Calculated properties

r2SCAN meta-GGA gives the ScBC(101) surface in Cmcm a γ_surf of 1.35 J/m^2.
r2SCAN+rVV10 gives the (130) surface of LaPdCd2 in Cmcm a γ_surf of 1.22 J/m^2.
r2SCAN meta-GGA predicts that the HfMn6Ge6(0001) surface in P6/mmm has a γ_surf of 1.54 J/m^2.
r2SCAN meta-GGA gives the Hf3GeC(130) surface in Cmcm a γ_surf of 1.82 J/m^2.